Simulation summary

compound & symmetry & case & functional & remark & result & expt. \\
\hline
Al$_{2}$O$_{3}$ & Pnma, orthorhombic & - & DFT (PBEsol) & doubtful: the cells may differ in a second way, such as a distortion that only some of them made, so their differences needn't come from the stated change & orientationally averaged electronic relative permittivity ε$_{r}$,∞ 2.936 & Al2O3 (phase not stated): electronic permittivity = 3.1 \\
Rb$_{2}$KAu$_{3}$Bi$_{2}$ & R$\bar{3}$m, rhombohedral & at 3 GPa & DFT (PBEsol) & doubtful & orientationally averaged electronic relative permittivity ε$_{r}$,∞ 15.05; long-wavelength refractive index n$_{∞}$ averaged over polarisation directions 3.880 & - \\
MoW$_{2}$N$_{6}$ & C222, orthorhombic & at 0.5 GPa & HLE16 & doubtful & orientationally averaged electronic relative permittivity ε$_{r}$,∞ 14.75; long-wavelength refractive index n$_{∞}$ averaged over polarisation directions 3.840 & - \\
rutile TiO$_{2}$ & - & +5.4% shear strain between [110] and [001] & DFT-LDA & - & orientationally averaged electronic relative permittivity ε$_{r}$,∞ 8.133; long-wavelength refractive index n$_{∞}$ averaged over polarisation directions 2.852 & unstrained TiO2 (rutile, P42/mnm): electronic permittivity = 7.3 (square of refractive index), refractive index = 2.72 (average) \\
YLuSi$_{2}$O$_{7}$ & C2, monoclinic & - & DFT (r2SCAN) & - & orientationally averaged electronic relative permittivity ε$_{r}$,∞ 3.083; long-wavelength refractive index n$_{∞}$ averaged over polarisation directions 1.756 & - \\
RbScF2Br2 & P4/mmm & - & DFT (PBEsol) & - & orientationally averaged electronic relative permittivity ε$_{r}$,∞ 3.075; long-wavelength refractive index n$_{∞}$ averaged over polarisation directions 1.754; birefringence (n$_{e}$ − n$_{o}$) 0.213 & - \\
CdZn$_{2}$Te$_{3}$ & C222$_{1}$, orthorhombic & - & DFT (PBEsol) & doubtful & orientationally averaged electronic relative permittivity ε$_{r}$,∞ 9.100; average lattice thermal conductivity at 300 K 6.374 W m-1 K-1; lattice thermal conductivity (κ$_{xx}$ + κ$_{yy}$ + κ$_{zz}$)/3 at 300 K with one isotope per element 6.497 W m-1 K-1; long-wavelength refractive index n$_{∞}$ averaged over polarisation directions 3.017 & - \\
Mg$_{2}$AlIn$_{3}$Se$_{8}$ & R$\bar{3}$m, rhombohedral & - & DFT (r2SCAN) & - & orientationally averaged electronic relative permittivity ε$_{r}$,∞ 6.708; long-wavelength refractive index n$_{∞}$ averaged over polarisation directions 2.590 & - \\
BaWSe4 & I41/amd & - & DFT (PBEsol) & doubtful & orientationally averaged electronic relative permittivity ε$_{r}$,∞ 5.955; long-wavelength refractive index n$_{∞}$ averaged over polarisation directions 2.440 & - \\
CsTaOCl$_{4}$ & C2, monoclinic & - & DFT (PBEsol) & - & orientationally averaged electronic relative permittivity ε$_{r}$,∞ 3.438; long-wavelength refractive index n$_{∞}$ averaged over polarisation directions 1.854 & - \\
NaMgBN2 & I-4m2 & - & EV93 & - & orientationally averaged electronic relative permittivity ε$_{r}$,∞ 2.913; long-wavelength refractive index n$_{∞}$ averaged over polarisation directions 1.707; birefringence (n$_{e}$ − n$_{o}$) 0.240 & - \\
Cs$_{3}$KPb$_{4}$O$_{6}$ & R3, rhombohedral & - & DFT (PBEsol) & - & orientationally averaged electronic relative permittivity ε$_{r}$,∞ 4.828; long-wavelength refractive index n$_{∞}$ averaged over polarisation directions 2.197; birefringence (n$_{e}$ − n$_{o}$) 0.008 & - \\